[r2SCAN+rVV10] fluorinated α-phase Al2O3(0001) with 10.2 F per square nanometre, reaction Al(NMe2)* + F* + Ga(NMe2)3(g) → Al(NMe2)2* + GaF(NMe2)2(g) at a top Al atom (originally bonded to 3 F and 3 O), rebuilt surface, 1.37 nm² simulation cell (remark: not checked against measurements; the starting site has a lower form; the surface has many rebuilt forms, and lower ones may exist): reaction energy of the ligand's uptake = -0.17 eV
[r2SCAN+rVV10] α-AlF3(01-12) with one added AlF3 unit, reaction Al* + F* + HNMe2(g) → Al(NMe2)* + HF(g) at the added Al atom (originally bonded to 5 F), 1.92 nm² cell (remark: not checked against measurements): reaction energy of the ligand's uptake = 0.37 eV
[HSE06-D3(BJ)//r2SCAN+rVV10] amorphous HfO2 with 6.7 F per nm², reaction Hf(OCH3)2* + F* + CH3OH(g) → Hf(OCH3)3* + HF(g) at a top Hf atom (originally bonded to 5 F and 1 O), 1.19 nm² cell (remark: not checked against measurements; one patch of a glass that a learned potential made; the surface is metastable, as it has a lower form): reaction energy of the ligand's uptake = 0.25 eV